* PbMg₂O₄ (space group Fd3̄m): HSE06 hybrid DFT calculated bandgap energy 2.12 eV
* La₂O₂Te (lanthanum oxytelluride) (space group I4/mmm), Sb-for-Te substitution: the study of a defect (r2SCAN, against HSE06's band edges, with one trapped carrier's self-interaction removed) defect formation energy at mid-gap under the most favorable growth conditions 0.10 eV